DFT results

Compound, Space group, Functional, Result
rhombohedral LiTlAg2Br6, "R3, #146", r²SCAN+rVV10, average Bader volume of Li 4.0 Å³; average Bader volume of Tl 19.8 Å³; average Bader volume of Ag 20.5 Å³; average Bader volume of Br 33.8 Å³
hexagonal Hf3N, "P6322, #182", r2SCAN, average Bader volume of Hf 19.3 Å³; average Bader volume of N 11.6 Å³
tetragonal Ti2VAlC, "P4/mmm, #123", r2SCAN, average Bader volume of Ti 10.8 Å³; average Bader volume of V 12.6 Å³; average Bader volume of Al 22.1 Å³; average Bader volume of C 13.2 Å³
monoclinic Li4PtRuO6, "C2, #5", r2SCAN, average Bader volume of Li 2.9 Å³; average Bader volume of Pt 12.2 Å³; average Bader volume of Ru 10.5 Å³; average Bader volume of O 12.5 Å³
orthorhombic BaLa5Ag6, "Cmmm, #65", r2SCAN, average Bader volume of Ba 27.6 Å³; average Bader volume of La 25.4 Å³; average Bader volume of Ag 31.5 Å³
triclinic Li2HgGa2Br6, "P-1, #2", r²SCAN+rVV10, average Bader volume of Li 4.3 Å³; average Bader volume of Hg 41.2 Å³; average Bader volume of Ga 16.9 Å³; average Bader volume of Br 40.4 Å³
monoclinic Sr5PdP, "P21/m, #11", r²SCAN+rVV10, average Bader volume of Sr 35.2 Å³; average Bader volume of Pd 55.8 Å³; average Bader volume of P 46.5 Å³
Tl3Mg2PaS6, C2/m, r2SCAN, average Bader volume of Tl 28.7 Å³; average Bader volume of Mg 6.0 Å³; average Bader volume of Pa 18.5 Å³; average Bader volume of S 29.1 Å³